Computed values

[r2SCAN+rVV10] Hf0.88Al0.12O0.95N0.66 glass (remark: a learned potential made the glass): Born effective charge averaged over Al atoms = 3.01 e, Born effective charge averaged over Hf atoms = 4.82 e, Born effective charge averaged over N atoms = -3.21 e, Born effective charge averaged over O atoms = -2.62 e
[r2SCAN+rVV10] amorphous Ge30Sb8Se35Te27 (remark: a learned potential made the glass): Born effective charge averaged over Ge atoms = 2.28 e, Born effective charge averaged over Sb atoms = 2.93 e, Born effective charge averaged over Se atoms = -1.69 e, Born effective charge averaged over Te atoms = -1.11 e